## tetragonal Mg2TiGa (#123), substitutional Mo on the Ti site (MoTi), on 1 of 8 sublattice sites
rMS-RPBEl results
N(E) within ~0.4 eV of E_F: 0.517 states/eV per atom

## TiWSi (Pnma), neutral Ti vacancy, 24-atom cell, from the pure elements
hybrid DFT (HSE06) results
remark: doubtful: it includes the strain energy of another functional's geometry
ΔE_f: 3.93 eV

## ZrTiSe4 (P2/m), C substituting for Se (next to 1 Ti and 2 Zr), 1 in 16
hybrid DFT (HSE06) results
remark: doubtful: it includes the strain energy of another functional's geometry
substitution energy: 4.68 eV

## trigonal CoCu2Al3 (#156), neutral C at an interstitial site (C_i), 54-atom supercell
r²SCAN+rVV10 results
N(E) within ~0.4 eV of E_F: 0.392 states/eV per atom
spin polarization near E_F: -17.69 %
total magnetization of the cell: 7.451 μB
largest local spin magnetic moment μ_spin: 1.093 μB

## cubic UNi5 (#216), neutral U-on-Ni antisite defect (UNi) (6-fold site), 24-atom host supercell, Ni-rich regime
SevenNet-l3i5 (machine-learned potential) results
ΔE_f: 2.52 eV

## KRuPb2O6 (P21/c), (010) surface, 12.5 Å film
hybrid DFT (HSE06) results
net spin moment: 0.16 μB/atom

## hexagonal ScCoGe (#189), (10-10) surface plane, film thickness 22.0 Å
HSE12s results
N(E) within ~0.2 eV of E_F: 0.320 states/eV per atom

## L21 HfNi2Al, substitutional Zr on the Hf site (ZrHf), on 1 of 8 sublattice sites
DFT (r2SCAN) results
N(E) within ~0.4 eV of E_F: 0.651 states/eV per atom

## Mg3La4Ag (P4/mmm), Hg substituting for Ag, 1 in 4
OFR2 results
remark: doubtful: it includes the strain energy of another functional's geometry
substitution energy: -0.59 eV

## monoclinic K2SrZn2S4 (#12), (010) surface plane, film thickness 6.0 Å
DFT-PBEsol results
surface formation energy: 0.57 J/m²

## orthorhombic ordered Hf0.5Ti1.5Ru (#38)
DFT-PBEsol results
volume per atom: 15.6 Å3/atom

## orthorhombic SrCd6ZnAg3 (#38)
DFT (r2SCAN) results
theoretical bandgap: 0.00 eV

## tetragonal IrPt (#141)
DFT (LDA) results
N(E) within ~0.2 eV of E_F: 1.192 states/eV per atom
average band velocity magnitude at E_F: 4.378 10⁵ m/s

## Y2CuGa (Fm-3m)
mBEEF results
remark: doubtful: it includes the strain energy of another functional's geometry
E_f: -0.49 eV/atom

## AsTe2 (P-3m1)
DFT-PBEsol results
N(E) within ~0.2 eV of E_F: 0.671 states/eV per atom

## tetragonal AuCu2 (#139), (110) surface plane, film thickness 6.5 Å
DFT-PBEsol results
surface formation energy: 1.34 J/m²

## monoclinic Zn4Se2TeS (#6)
vdW-DF3-opt1 results
remark: doubtful: it includes the strain energy of another functional's geometry
E_mix (ref. Zn2SeTe and Zn2SeS, both R3m): 17.29 meV/atom

## tetragonal Hf4NbN5 (#87)
DFT (r2SCAN) results
N(E) within ~0.4 eV of E_F: 0.255 states/eV per atom

## AuSnAs (C2), (100) surface, 10.0 Å film
DFT-PBEsol results
surface formation energy: 0.44 J/m²

## tetragonal Rb3IrO4 (#139), substitutional Pt on the Ir site (PtIr), on 1 of 4 sublattice sites
DFT (r2SCAN) results
largest local spin magnetic moment μ_spin: 0.973 μB

## tetragonal Hf2Co2In (#127), (100) surface plane, film thickness 7.1 Å
hybrid DFT (HSE06) results
theoretical bandgap: 0.00 eV

## Mo2SSe2Te, As substituting for Se (site 2 of 2) in a sheet, 1 in 12
DFT (LDA) results
remark: doubtful
workfunction: 4.99 eV

## monoclinic TaNbN (#11), (010) surface plane, film thickness 7.7 Å
TM results
remark: doubtful: it includes the strain energy of another functional's geometry
surface formation energy: 3.11 J/m²

## Y4NiRu3Ga (Cm)
DFT-PBEsol results
volume per atom: 19.7 Å3/atom